Formula, Symmetry, System, Functional, Result
tin tantalum vanadium sulfide SnTaVS6, "P312, trigonal", "atomically thin sheet, thickness 1 layer", PBE+D3(BJ), mean density of states in a window of roughly ±0.2 eV centred on E_F 0.626 states/eV per atom; spin polarization P close to the Fermi level 62.25 %; largest on-site spin moment 1.284 μ_B
VMoN2, P-3m1, "P substituting for N, 1 in 18", PBEsol, mean density of states in a window of roughly ±0.4 eV centred on E_F 0.457 states/eV per atom